First-principles data

Cu2Al3 [P-3m1] / r²SCAN+rVV10 / adhesion energy per unit area on MgO(001) at the r²SCAN+rVV10 level: 1.19 J m⁻²
V [Im-3m] / r²SCAN+rVV10 / adhesion energy per unit area on MgO(001) at the r²SCAN+rVV10 level: 2.52 J m⁻² / interface energy γ_int on MgO(001) from r²SCAN+rVV10: 1.66 J m⁻² / wetting ratio Wad/2γ with MgO(001) (r²SCAN+rVV10): 0.43
CoMgSi2 [Cmcm] / r²SCAN+rVV10 / adhesion energy per unit area on MgO(001) at the r²SCAN+rVV10 level: 0.82 J m⁻² / interface energy γ_int on MgO(001) from r²SCAN+rVV10: 2.10 J m⁻² / wetting ratio Wad/2γ with MgO(001) (r²SCAN+rVV10): 0.25
Zn2Sn2Sb3N [C2] / r²SCAN+rVV10 / adhesion energy per unit area on MgO(001) at the r²SCAN+rVV10 level: 0.29 J m⁻² / interface energy γ_int on MgO(001) from r²SCAN+rVV10: 1.51 J m⁻² / wetting ratio Wad/2γ with MgO(001) (r²SCAN+rVV10): 0.27